Calculations on neutral V<sub>Ge</sub> (next to 1 Ge and 3 Si) in ordered Ge<sub>0.375</sub>Si<sub>0.625</sub> in Cmm2 (supercell size: 32 atoms) with r2SCAN yield an average outward breathing displacement of the defect's nearest neighbours of -0.283 Å and a max. displacement of host atoms of 0.471 Å.